First-principles data

Calculations on GaAlBAs3 [P3m1] with TM yield a formation energy per atom of 0.0 eV/atom.